Calculated properties

WSSe bilayer at 50% of the way from AbA BcB to AbA CaC stacking, upper layer S-W-Se and lower layer Se-W-S (bottom to top), under a vertical pressure of 1 GPa, sites lettered from the bottom, anions in capitals; optB86b-vdW (remark: not checked against measurements; sensitive to the choice of valence shells); enthalpy relative to AbA BcB stacking: 22.17 meV per unit cell; interlayer spacing d (between the facing atomic planes): 3.020 Å